Computed values

Calculations on tetragonal B1 Hf2 Ir4 Os2 (space group P4/mmm) (species: Cu Si) with DFT-r2SCAN yield a driving force (−ΔE) for reaction with solid copper of 0 eV per Cu atom, a weight gain in the first step of copper uptake of 0.0 %, a driving force (−ΔE) for reaction with solid Si of 1.34 eV per Si atom and a weight gain in the first step of silicon uptake of 0.8 %. With DFT-r2SCAN, we obtain for cubic C1 Pa1 Tc3 (space group Pm-3m) (species: Cu Si) a driving force (−ΔE) for reaction with solid copper of 0 eV per Cu atom, a weight gain in the first step of copper uptake of 0.0 %, a driving force (−ΔE) for reaction with solid Si of 1.20 eV per Si atom and a weight gain in the first step of silicon uptake of 6.0 %. With DFT-r2SCAN, we obtain for L12 ZrIr3 (space group Pm-3m) (species: Cu) a driving force (−ΔE) for reaction with solid copper of 0 eV per Cu atom and a weight gain in the first step of copper uptake of 0.0 %.